First-principles data

Compound, Symmetry, Theory, Result, experiment
EuZrS3, Pnma, r2SCAN, elastic shear modulus 39.3 GPa; tensile modulus 100 GPa; Poisson ratio (ν) 0.28; ρ 4.91 g/cm3; inverse volume compressibility 73.3 GPa; elastic anisotropy (universal index) 0.46, -
Sr2RhTiO6, Fm-3m, r2SCAN, R(450 nm) 25 %; R(550 nm) 21 %; R(633 nm) 19 %; R(650 nm) 18 %, -
Mg2In8Bi, P4/mmm, r2SCAN, elastic shear modulus 7.5 GPa; tensile modulus 21.3 GPa; Poisson ratio (ν) 0.42; ρ 6.72 g/cm3; inverse volume compressibility 41.8 GPa; elastic anisotropy (universal index) 0.36, -
CsTlRuF6, Imm2, r2SCAN, "electron DOS mass mde 21 m_e; effective density of states in the conduction band at 300 K 2.5e+21 cm⁻³; separation between the lowest conduction band and the next one of the same spin 0.00 eV; m*_DOS,h 24 m_e; effective density of states for holes at T = 300 K 2.9e+21 cm⁻³; spacing between the uppermost valence band and the next one of like spin 0.02 eV", -
CsPu2F7, Cmmm, r2SCAN, Pu-site μ_spin magnitude (incl. SOC) 4.23 μ_B, -
BaRh6Ge4, P-6m2, r2SCAN, Ba 5p electron count per atom (filled states) 5.9; occupied Ba 5p band center relative to the Fermi level -12.84 eV; Rh 4d electron count per atom (filled states) 8.4; occupied Rh 4d band center relative to the Fermi level -2.43 eV; Ge 4s electron count per atom (filled states) 1.4; occupied Ge 4s band center relative to the Fermi level -9.16 eV, -
wurtzite gallium antimonide, -, r²SCAN+rVV10, "electron DOS mass mde 0.19 m_e; effective density of states in the conduction band at 300 K 2.1e+18 cm⁻³; energy of the next conduction band above the lowest one 0.09 eV; hole effective mass 0.40 m_e; m*_DOS,h 0.64 m_e; effective density of states for holes at T = 300 K 1.3e+19 cm⁻³", GaSb (F-43m): hole mass 0.06 m_e (smallest effective mass)
VSb2F8, C2/c, r²SCAN+U, average V Bader charge 1.63 e; average Sb Bader charge 2.22 e; average F Bader charge -0.76 e, -
Sr3Ga2Sb4, C2/c, r²SCAN+rVV10, average Sr Bader charge 1.42 e; average Ga Bader charge 0.33 e; average Sb Bader charge -1.23 e, -
RbRh(PO4)2, C2/m, HSE06, theoretical band gap 1.08 eV, -
TaIrPd, Cmcm, r2SCAN, R(450 nm) 51 %; R(550 nm) 54 %; R(633 nm) 55 %; R(650 nm) 56 %, -
C18H24N10O12Zn, P-1, r²SCAN+rVV10, Zn 3d electron count per atom (filled states) 10; VBM-referenced center of mass of the occupied Zn 3d partial DOS -3.36 eV; C 2p electron count per atom (filled states) 2.5; VBM-referenced center of mass of the occupied C 2p partial DOS -4.65 eV; O 2p electron count per atom (filled states) 4.8; VBM-referenced center of mass of the occupied O 2p partial DOS -2.92 eV, -
Ta2Ir2Au, P4/mbm, r2SCAN, imaginary part of the interband dielectric function at 3 eV 19; imaginary part of the interband dielectric function at 5 eV 15, -
Ba3SiN3, Cmce, r²SCAN+rVV10, atomic volume 25.6 Å³/atom, -
Rb2Na3InI6, C2/m, r²SCAN+rVV10, rubidium electric field gradient (Vzz) -1.92 ×10²¹ V/m²; rubidium electric field gradient (EFG) asymmetry parameter 0.15; abs(CQ) for Rb 6.20 MHz; highest zero-field quadrupole resonance frequency of the Rb nuclei 3.11 MHz; indium electric field gradient (Vzz) -1.21 ×10²¹ V/m²; indium electric field gradient (EFG) asymmetry parameter 0.19, -
Ag5MgSbO6, P-31c, r2SCAN, abs(CQ) for Sb 5.92 MHz; highest zero-field quadrupole resonance frequency of the Sb nuclei 1.78 MHz; oxygen electric field gradient (Vzz) 7.66 ×10²¹ V/m²; oxygen electric field gradient (EFG) asymmetry parameter 0.45; abs(CQ) for O 4.74 MHz; highest zero-field quadrupole resonance frequency of the O nuclei 1.37 MHz, -